## FePt2O6 (P-31m), at 300 K
r2SCAN results
median phonon mean free path for heat conduction: 26 nm
median heat-carrier speed: 2.5 km s⁻¹
median relaxation time of heat-carrying phonons: 10 ps